Calculated properties

RPBE//rev-vdW-DF2 run on dissociation of adsorbed C2H6 into adsorbed C2H5 and H on Ni(111) (remark: not checked against measurements) finished: reaction energy (each species adsorbed separately) = 0.59 eV
PBE0-D3(BJ)/SMD//B3LYP-D4 run on cleavage of the Si–N bond of the silicon nitride cluster model Si(NHSiH3)3-NH2 by H3PO4 in aqueous solution, associative attack at 1 molar etchant, with 3 more water molecules included explicitly (remark: this method missed its lab check) finished: Gibbs energy of the product complex relative to the separated reactants (25 °C) = -85.8 kJ/mol